Calculated properties

Crystal  Space group  Method  Remark  Result
tetragonal Ag2AlBO4  #82  r2SCAN  signs depend on the cell's orientation  electro-optic tensor element r63 3.17 pm/V; electro-optic tensor element r41 2.12 pm/V; electro-optic tensor element r51 -0.37 pm/V; electro-optic tensor element r13 0.08 pm/V
hexagonal La3CuSiSe7  #173  r2SCAN and r2SCAN+rVV10  signs depend on the cell's orientation  electro-optic tensor element r33 -0.73 pm/V; electro-optic tensor element r13 -0.38 pm/V; electro-optic tensor element r51 -0.38 pm/V; electro-optic tensor element r41 0.10 pm/V
MgAl2Te4  I-4  r2SCAN and r2SCAN+rVV10  signs depend on the cell's orientation  electro-optic tensor element r41 -2.96 pm/V; electro-optic tensor element r63 -2.68 pm/V; electro-optic tensor element r13 0.73 pm/V; electro-optic tensor element r51 0.62 pm/V
LiZnP  F-43m  r2SCAN  signs depend on the cell's orientation  electro-optic tensor element r41 3.77 pm/V
monoclinic KLiN2H4S2O6  #4  r2SCAN  signs depend on the cell's orientation  electro-optic tensor element r22 -0.99 pm/V; electro-optic tensor element r12 0.61 pm/V; electro-optic tensor element r52 0.47 pm/V; electro-optic tensor element r43 -0.40 pm/V; electro-optic tensor element r63 0.37 pm/V; electro-optic tensor element r61 0.36 pm/V
monoclinic Rb5Li6B11O22  #5  r2SCAN  signs depend on the cell's orientation  electro-optic tensor element r63 0.05 pm/V; electro-optic tensor element r32 0.04 pm/V
CaZr(AsO4)2  I-4m2  r2SCAN  signs depend on the cell's orientation  electro-optic tensor element r51 3.29 pm/V; electro-optic tensor element r13 2.64 pm/V
rhombohedral Mg3TeO6  #146  r2SCAN  signs depend on the cell's orientation  electro-optic tensor element r33 0.77 pm/V; electro-optic tensor element r13 -0.58 pm/V; electro-optic tensor element r11 0.50 pm/V; electro-optic tensor element r22 -0.31 pm/V; electro-optic tensor element r41 -0.14 pm/V; electro-optic tensor element r51 0.11 pm/V